{"formula": "Sr4As2O", "sg": "I4/mmm", "case": "O vacancy, in the growth that favours it most", "xc": "r2SCAN+rVV10 with HSE06 band edges", "remark": "further charges may be stable", "energy of defect formation with the Fermi level at the gap centre [eV]": 0.04}